DFT results

Formula  Symmetry  Case  Theory  Remark  Result
Ag2 S2 Sr1  P-3m1  -  vdW-DF3-opt1  without LO-TO splitting  highest zone-center phonon frequency 259 cm⁻¹
Cd2 Mg1 Se6 Zn3  P3m1  -  MACE-MPA-0 (machine-learned potential)  without LO-TO splitting  highest zone-center phonon frequency 298 cm⁻¹
Ti4AuZn  P4/mmm  -  PET-OMat-S (machine-learned potential)  -  elastic constant C44 88.78 GPa; Poisson's ratio (Hill average) 0.298; longitudinal speed of sound in a polycrystal 4.968 km/s; transverse speed of sound in a polycrystal 2.664 km/s; elastic Debye temperature 346.2 K
B1 Se1  P-3m1  -  rev-vdW-DF2  -  calculated band gap 1.76 eV
Al5 As1 P3 Sb1  R3m  -  r²SCAN  -  calculated band gap 0.41 eV
Sc4Au3In  R-3m  +2% biaxial strain in the (10-10) plane  PET-OMat-S (machine-learned potential)  -  volume 20.9 Å³ per atom
Al2 Cu1 Ni3  P4/mmm  -  HSE  -  volume 11.5 Å³ per atom
AgGaCl3Br  P1  -  GGA-PBEsol  -  volume 29.5 Å³ per atom
O1-NiO2  P-3m1  uniaxially strained by -0.75% along [1-100]  PET-MAD-S 1.6+D3(BJ) (machine-learned potential)  -  volume 9.9 Å³ per atom
K2 Mg2 Sn1 Te4  C2/m  in the unit cell of Tl2SnMg2Te4  PET-OMat-S (machine-learned potential)  -  lowest optical phonon at the zone centre (negative if imaginary) 37.65 cm⁻¹
I4 In2 K1 Na1  P2/m  -  GGA-PBEsol  -  mean electronic relative permittivity 4.720; long-wavelength refractive index (mean over directions) 2.172
Lu2Ti2O7  C2/m  -1.5% uniaxial strain along [001]  HSE  -  calculated smallest direct gap 5.697 eV; energy relative to the unstrained cell 1.279 meV/atom; uniaxial stress, positive in tension -1.901 GPa